DFT results

* monoclinic ZrO<sub>2</sub>, Au-for-Zr substitution (AuZr), charge -2, spin 1/2, about C1 symmetry, nucleus: Zr with 7 O at 2.07 to 2.30 Å, 3.05 Å from the atom with the most spin: DD-PBE0 on HSE06 geometries (remark: not checked against measurements) ⁹¹Zr nuclear quadrupole coupling constant (NQCC) -20.6 MHz
* reaction AlH3(N(CH3)3)* → AlH3* + N(CH3)3* on Mo(110) precovered with 2.3 acac per nm², 1.75 nm² cell, acac: acetylacetonate: optB88-vdW//rev-vdW-DF2 (remark: the same calculation in rev-vdW-DF2 missed its lab check on clean surfaces' barriers; it may split as it lands; the layer has a lower arrangement that the search missed; only an estimate, as no saddle converged) energy barrier for the surface reaction from the adsorbed initial state 1.40 eV
* α-cristobalite SiO<sub>2</sub>(101) with a single-silanol density of 4.9 nm⁻², band of the bend of CH bonded to two C (mixed with the rock of CH3 bonded to O; the 2nd highest in wavenumber of 8 such; 2 modes per cell) at the reacting site after the step O-H* + SiPh(OMe)3 → O-SiPh(OMe)2* + MeOH, 1.6 nm² supercell: PBEsol (remark: not checked against measurements; another conformer than in r2SCAN+rVV10; the product may have lower forms; rough, from few k-points) in-plane IR intensity per cell (x + y) 45 km/mol
* ordered Sc<sub>0.125</sub>Al<sub>0.875</sub>N (space group Cm), Pt at an interstitial site (Pt<sub>i</sub>), chemically ordered alloy: r2SCAN with HSE06 band edges (remark: a lower state may be missing; not converged with the cell's size; such peaks were too low in GaN) free-to-bound emission peak (radiative electron capture, initial q = +1) 2.98 eV